Calculated properties

When [Ti(C6H4O2)2(OH)2]2- in aqueous media (distorted octahedral, singlet, ligand bound by 4 phenolic O; ligand, in any protonation state: catecholate) is calculated with ωB97M-V/SMD//B3LYP-D4 with no outer waters, the lowest Wiberg bond order from Ti to the ligand's phenolic O is 0.53, the highest Wiberg bond order from Ti to the ligand's phenolic O is 0.61, the minimum titanium–hydroxide Wiberg bond index is 0.75 and the max. WBI(Ti–OH) is 0.81.